First-principles data

[r2SCAN] SrNiHf7O16 in P1 (remark: the magnetic order is undecided): magnetic moment per atom = 0.1 μB/atom
[r2SCAN] rhombohedral V₉Ta₄ in R-3m, (01-12) slab: specific surface energy = 2.6 J m-2
[the Wannier-Mott model (on r²SCAN's masses and permittivity)] tetragonal Hf₃Ba₄S₁₀ in I4/mmm (remark: by the Wannier-Mott model): theoretical exciton binding energy Eb accounted for in the optical band gap = 0.05 eV
[r2SCAN] monoclinic VTa₂C₃ in C2/m: maximum local magnetic moment = 0.83 Bohr magnetons, net magnetization = 0.00 T, magnitude of the spin polarisation of the Fermi-level density of states = 0.00 %, energy of the lowest non-ferromagnetic order relative to the ferromagnetic state = -27 meV per magnetic atom
[r2SCAN] Zn16Si16Sb31O in C2, (001) surface: specific surface energy = 0.6 J m-2
[r²SCAN+rVV10] tetragonal ordered Cd₀.₅Zn₀.₅Te in I-42d: formation energy E_f of the most favorable swap defect between two different elements = 0.10 eV
[r2SCAN] Ba2Cu2HfS5 in C2/m, neutral Hf vacancy, Hf-rich: defect formation energy = 6.1 eV
[the study of adsorption in HSE06 (starting from r²SCAN+rVV10's structures)] tetragonal TcK₂Br₄Cl₂ in I4/mmm, (101) slab: ΔE_ads(CO) at the HSE06 level = -0.10 eV
[r2SCAN] monoclinic Ga₃Fe₃Mn₂ in Cm: bulk elastic modulus = 119 GPa
[r2SCAN] η-phase (Ni₂Nb₃Si), (211) slab, spin polarization neglected: specific surface energy = 2.6 J m-2
[RPBE] orthorhombic WNb in Cmmm: Ead of O using RPBE = -1.81 eV
[r2SCAN] tetragonal ZnIr₂Ta in I4/mmm: bulk elastic modulus = 275 GPa
[r2SCAN] hexagonal Sc₄SiN₃ in P6₃/mmc, (20-21) slab: specific surface energy = 1.9 J m-2
[r2SCAN] V6Fe7 in R-3m, (10-14) surface: specific surface energy = 2.7 J m-2
[r2SCAN] orthorhombic barium carbonate in Pnma, (201) slab: specific surface energy = 0.5 J m-2
[r2SCAN] trigonal Cu₃ErSe₃ in P-31m: bulk elastic modulus = 73 GPa
[r2SCAN] cubic SnPtSe in P2₁3: ρ_calc = 10.34 g/cc, formation energy with respect to competing phases = 7 meV atom⁻¹, cohesive energy of the solid = 4.43 eV per atom
[r2SCAN] tetragonal Pd₇IrSm₈Sb₁₆ in I-4m2: formation energy from the elements = -0.9 eV per atom
[RPBE] rock-salt scandium monoxide, (100) slab: Ead of N using RPBE = -2.64 eV
[r2SCAN] cubic AlPd₂Y in Fm-3m: ρ_calc = 7.63 g/cc, cohesive energy of the solid = 4.84 eV per atom, density of states at the Fermi energy = 0.482 per eV per atom
[r²SCAN+rVV10] AlSiS in R-3m: mean atomic volume = 21 Å³/atom
[r2SCAN] rhombohedral PtIr₃La₆ in R3: theoretical energy band gap = 0.0 eV
[HSE06] rhombohedral WLa₁₅Ba₈O₃₂ in R-3m: theoretical energy band gap = 1.4 eV
[HSE06] defect chalcopyrite Al₂HgTe₄: magnetic moment per atom = 0.0 μB/atom
[r2SCAN] La2Ni2Cd in Cmmm: formation energy from the elements = -0.3 eV per atom
[an optimally tuned hybrid with spin-orbit coupling] monoclinic AlGa₂Te₃ in C2/m: theoretical energy band gap = 2.1 eV
[PBEsol] tetragonal In₁₆CdGe₇Te₃₂ in I-4, (101) slab: specific surface energy = 0.2 J m-2
[r2SCAN] rhombohedral GaZn₃Zr₂ in R-3m, (0001) slab: specific surface energy = 1.6 J m-2
[r2SCAN] cubic SnFe₃ in Pm-3m: ρ_calc = 8.49 g/cc, formation energy with respect to competing phases = 92 meV atom⁻¹, cohesive energy of the solid = 4.22 eV per atom, density of states at the Fermi energy = 0.39 per eV per atom
[HSE06 with independent particles] orthorhombic InBiTe in Pnma, wavelength: 589: optical absorption coefficient at 589 nm (HSE06 bands) = 25.04 per μm, HSE06 high-frequency dielectric constant in the independent-particle approximation = 13.73
[r2SCAN] Ga24TiGe5O48 in P2/m, (101) surface: ionization potential = 8.1 eV
[an optimally tuned hybrid with spin-orbit coupling] Ag2BeSnTe4 in I-4: theoretical energy band gap = 1.0 eV